DFT results

unsupported (011) nanosheet comprising 8 cationic layers of orthorhombic Pca21-ZrO₂, polar axis c, with 3 HCl taken up on each face per 38 Å² cell by r2SCAN+rVV10 (remark: not checked against measurements; it may have no barrier to the lower form; only metastable) → average length of the bond from H₂O to its 1 coordinating metal ion at the positive polar termination 2.17 Å, avg. Bader partial charge of H₂O (bound to 1 cation, positive polar surface) -0.01 e